First-principles data

crystal	system	method	remark	Cl-Si bond distance at the defect site [Å]
Si	complex formed by interstitial chlorine and a bismuth substitutional, charge 0, C1 but nearly Cs symmetry	PBEsol at r2SCAN's lattice	may depend on the cell's size and k-points	2.128